Simulation summary

r2SCAN meta-GGA predicts that Zn on Zr's site in Zr (P63/mmc) has an atomic magnetic moment of zinc of 0 μB, a trace of the relaxation volume tensor of -10.5 Å^3 and a d_min(Zn-Zr) of 3.11 Å.